First-principles data

r²SCAN+rVV10 run on Cl-covered In0.5Ga0.5As(110) at a coverage of 8.2 Cl atoms/nm², starting from the clean surface, 1.46 nm² supercell (remark: a rebuilt layer, which a real surface needn't reach; from a provisional projection; the alloy is an ordered stand-in) finished: avg. ICOHP (In–As back bonds, intact), before modification, surface In binding 1 added Cl = -4.23 eV, ICOHP_avg,after of retained In–As back bonds for surface In coordinated by 1 added Cl = -4.41 eV